DFT results

At the DFT (r2SCAN) level, orthorhombic HgCd3In2As2S4(100) (Pmn2_1, orthorhombic) shows a surface formation energy of 0.44 J/m².
According to r2SCAN+rVV10, monoclinic Cd2In6Sn2AsP9(22-1) (P2, monoclinic) has a surface formation energy of 0.82 J/m².